We ran r2SCAN on a Ga atom (bonded to 4 O; 3.55 Å from the defect) at an O vacancy (charge 0; the missing O was bonded to 2 In and 2 Zn; nearest metals In at 1.6 Å, In at 1.9 Å, Zn at 2.4 Å, Zn at 3.1 Å and Ga at 3.6 Å) in InGaZnO₄ (amorphous, low density, 5.53 g/cm³) (remark: such values missed their lab check; a learned potential made the glass) and found that its quadrupole coupling C_Q of ⁷¹Ga is -17.7 MHz and its field-gradient asymmetry η is 0.78.

When gaseous Ru(acac) (name: (acetylacetonato)ruthenium) is calculated with ωB97X-D3(BJ) (remark: a ground state's spin is unsure), the Ru-O distance (center to ligand) is 1.961 Å and the O-Ru-O angle is 99 degrees.